Computed values

formula  symmetry  functional  unit-cell parameter a [Å]  cell length b [Å]  unit-cell parameter c [Å]  D_calc [g/cm³]  average nearest-neighbor distance [Å]
ScIn2S4  Imma  r2SCAN  7.654  7.734  11.05  4.089  2.571